Crystal	Case	Functional	Remark	Result
reaction Ni(iPr-amd)* + H* → Ni* + HiPr-amd* on Al/Ni-terminated NiAl(110)	HiPr-amd: N,N'-diisopropylacetamidine, iPr-amd: N,N'-diisopropylacetamidinate	optB88-vdW//rev-vdW-DF2	the same calculation in rev-vdW-DF2 missed its lab check; the saddle is only one stage's, and another may be higher; a much lower path may exist; DFT didn't follow the whole path	activation barrier from the separately adsorbed reactants 1.46 eV
N2H4* + F* → NH2NH* + HF* on Mo(110) (7.1 F/nm² precoverage)	supercell area of 1.12 nm²	RPBE//rev-vdW-DF2	the layer rearranges into a higher form than its reference, and a lower one may exist	activation barrier from the separately adsorbed reactants 0.84 eV; energy of the transition state less that on the clean surface, both relative to the gas 0.54 eV
NH3* + O* → NH2* + OH* on Rh(111) (9.9 O/nm² precoverage)	supercell area of 1.01 nm²	rev-vdW-DF2	this method missed its lab check on clean surfaces' barriers; the layer rearranges into a higher form than its reference, and a lower one may exist; the search may have missed a lower arrangement of the layer	activation barrier from the separately adsorbed reactants 1.31 eV; reverse activation barrier from the separately adsorbed products 0.68 eV; energy of the transition state less that on the clean surface, both relative to the gas 1.61 eV
the reaction cyclo[C(CHCH)CHCHCHCHCH]* + O* → cyclo[C(CHC)CHCHCHCHCH]* + OH* on Ru(0001)	-	r²SCAN+rVV10//rev-vdW-DF2	the same calculation in rev-vdW-DF2 missed its lab check	activation barrier from the separately adsorbed reactants 1.57 eV
Al(N(CH3)2)2* + RhCl(CO)2* → Al(N(CH3)2)2Cl* + Rh(CO)2* on the Al/Rh-terminated RhAl(110) surface	-	rev-vdW-DF2	this method missed its lab check	activation barrier from the separately adsorbed reactants 0.07 eV
TiF2* + H* -> TiF* + HF* step on the Si-terminated C54-TiSi2(111) slab	-	optB88-vdW//rev-vdW-DF2	the same calculation in rev-vdW-DF2 missed its lab check; the saddle is only one stage's, and another may be higher; DFT didn't follow the whole path	activation barrier from the separately adsorbed reactants 1.40 eV
reaction MoF6* + SiH3* → MoF5* + SiH3F* on Si-terminated hexagonal MoSi2(10-11)	-	r²SCAN+rVV10//rev-vdW-DF2	the same calculation in rev-vdW-DF2 missed its lab check; the surface itself rearranges; only an estimate, as no saddle converged; further bonds break past the saddle	activation barrier from the separately adsorbed reactants 2.33 eV
reaction of adsorbed Al(CH3)3 with adsorbed TiI4 to give adsorbed Al(CH3)3I and adsorbed TiI3 on Al-terminated γ-TiAl(110)	-	optB88-vdW//rev-vdW-DF2	the same calculation in rev-vdW-DF2 missed its lab check; an adsorbed state has a lower form, perhaps behind a barrier; the saddle is only one stage's, and another may be higher; DFT didn't follow the whole path; the top lies below the separated reactants or products	activation barrier from the separately adsorbed reactants -0.76 eV
step from cyclo[C(CHCH)CHCHCHCH]* and O* (initial state) to cyclo[C(CHC)CHCHCHCH]* and OH* (final state) on the Co(0001) facet	-	optB88-vdW//rev-vdW-DF2	the same calculation in rev-vdW-DF2 missed its lab check; close to its periodic image, so may depend on the cell's size	activation barrier from the separately adsorbed reactants 1.30 eV
reaction Cu(dmap)* + H* → Cu* + Hdmap* on Cu(111)	Hdmap: 1-dimethylamino-2-propanol, dmap: 1-dimethylamino-2-propoxide	rev-vdW-DF2	this method missed its lab check; the saddle is only one stage's, and another may be higher; DFT didn't follow the whole path	activation barrier from the separately adsorbed reactants 0.85 eV
step from cyclo[C(CH2)CHCHCHCH]* and O* (initial state) to cyclo[C(CH)CHCHCHCH]* and OH* (final state) on the Ir(111) facet	-	RPBE//rev-vdW-DF2	-	activation barrier from the separately adsorbed reactants 1.60 eV
reaction TiNBr* + H* → TiN* + HBr* on N/Ti-terminated TiN(100)	-	r²SCAN+rVV10//rev-vdW-DF2	the same calculation in rev-vdW-DF2 missed its lab check; freeing the products takes more than this barrier; only an estimate, as no saddle converged; a reactant or product has no intact minimum	activation barrier from the separately adsorbed reactants 2.48 eV